U₄Co₄AlGe (P4̄, tetragonal) by r2SCAN → formation energy -0.18 eV per atom
Ca₅SiAs₂ (Pnma, orthorhombic), without spin polarization by r2SCAN → formation energy -1.04 eV per atom